Q: What does r²SCAN give for SrIn2 [Imma, #74]?
A: The D_calc is 5.87 g/cc, the energy relative to the most stable decomposition products is 24 meV per atom, the cohesive energy is 2.79 eV per atom and the N(E_F) is 0.28 per eV per atom.

Task: estimate the r²SCAN result for Ac2PdTl4In4 [P4/mmm, #123].
Answer: D_calc 9.92 g/cc, energy relative to the most stable decomposition products 30 meV per atom, cohesive energy 3.09 eV per atom and N(E_F) 0.41 per eV per atom

Task: estimate the r²SCAN result for Tl2ZrS3 [P21/m, #11].
Answer: D_calc 6.32 g/cc, energy relative to the most stable decomposition products -17 meV per atom and cohesive energy 4.30 eV per atom

Q: What does r²SCAN+rVV10 give for Rb5Ag3Cr4O16 [P-3m1, #164]?
A: The D_calc is 4.56 g/cc, the energy relative to the most stable decomposition products is 41 meV per atom and the cohesive energy is 4.43 eV per atom.

Q: What does r²SCAN give for ThSi2As4 [Cccm, #66]?
A: The D_calc is 5.87 g/cc, the cohesive energy is 4.34 eV per atom and the N(E_F) is 0.018 per eV per atom.

Task: estimate the r²SCAN result for Zr6ZnN [R-3, #148].
Answer: D_calc 6.56 g/cc, energy relative to the most stable decomposition products 142 meV per atom, cohesive energy 5.54 eV per atom and N(E_F) 0.74 per eV per atom

Experimentally, Mg2SiO4 (Pnma) has a density of 3.21 g/cm³ (forsterite, given as specific gravity).
Q: What does r²SCAN give for forsterite (Mg2SiO4) [Pnma, #62]?
A: The D_calc is 3.23 g/cc, the energy relative to the most stable decomposition products is -28 meV per atom and the cohesive energy is 5.86 eV per atom.

Q: What does r²SCAN give for LiMg2AlS4 [I-4]?
A: The D_calc is 2.07 g/cc.

Q: What does r²SCAN give for LaBi3O4S2 [Amm2, #38]?
A: The D_calc is 8.16 g/cc and the cohesive energy is 4.45 eV per atom.

Task: estimate the r²SCAN result for CaBe2N2 [I4/mcm].
Answer: D_calc 2.73 g/cc, energy relative to the most stable decomposition products -92 meV per atom and cohesive energy 5.13 eV per atom

Q: What does r²SCAN give for InTi4N3 [P63/mmc, #194]?
A: The D_calc is 6.12 g/cc, the energy relative to the most stable decomposition products is -14 meV per atom, the cohesive energy is 6.03 eV per atom and the N(E_F) is 0.23 per eV per atom.

Task: estimate the r²SCAN result for MgHf4C3 [R-3m, #166].
Answer: D_calc 10.47 g/cc, energy relative to the most stable decomposition products 28 meV per atom, cohesive energy 7.09 eV per atom and N(E_F) 0.34 per eV per atom

Q: What does r²SCAN+rVV10 give for Ti2MoCd [P4/mmm, #123]?
A: The D_calc is 7.41 g/cc, the energy relative to the most stable decomposition products is -24 meV per atom, the cohesive energy is 4.42 eV per atom and the N(E_F) is 0.79 per eV per atom.

Task: estimate the r²SCAN+rVV10 result for Al2Te5 [C2/m, #12].
Answer: D_calc 5.05 g/cc, energy relative to the most stable decomposition products -8 meV per atom and cohesive energy 3.24 eV per atom

Q: What does r²SCAN give for Y2In4O9 [P-3, #147]?
A: The D_calc is 6.48 g/cc and the cohesive energy is 5.37 eV per atom.

Q: What does r²SCAN give for ScMoC2 [P63/m]?
A: The D_calc is 6.14 g/cc, the energy relative to the most stable decomposition products is 29 meV per atom, the cohesive energy is 6.69 eV per atom and the N(E_F) is 0.45 per eV per atom.

Task: estimate the r²SCAN+rVV10 result for Tl3NbO4 [P-3, #147].
Answer: D_calc 7.37 g/cc, energy relative to the most stable decomposition products 30 meV per atom and cohesive energy 4.85 eV per atom

Q: What does r²SCAN give for ErSc3O6 [I212121, #24]?
A: The D_calc is 5.30 g/cc and the energy relative to the most stable decomposition products is 17 meV per atom.

Q: What does PBEsol give for SrPbLaF7 [Cm, #8]?
A: The D_calc is 6.36 g/cc.

Task: estimate the r²SCAN result for BaPdHfS3 [Ama2, #40].
Answer: D_calc 6.55 g/cc and cohesive energy 5.27 eV per atom

Experimentally, RhPSe (P213) has a density of 7.26 g/cm³ (pyrite type, 298 K, ordered, X-ray density).
Q: What does r²SCAN give for RhPSe [P213]?
A: The D_calc is 7.15 g/cc, the energy relative to the most stable decomposition products is 20 meV per atom and the cohesive energy is 4.52 eV per atom.

Q: What does r²SCAN give for RhPdGa [Pnma]?
A: The D_calc is 10.93 g/cc, the energy relative to the most stable decomposition products is 12 meV per atom, the cohesive energy is 4.68 eV per atom and the N(E_F) is 0.54 per eV per atom.

Q: What does r²SCAN give for Na2Cu2MgTe3 [P63mc, #186]?
A: The D_calc is 4.64 g/cc, the energy relative to the most stable decomposition products is 25 meV per atom and the cohesive energy is 3.02 eV per atom.

Q: What does PBEsol give for Zr4P3Te2 [R-3m, #166]?
A: The D_calc is 6.13 g/cc and the N(E_F) is 0.42 per eV per atom.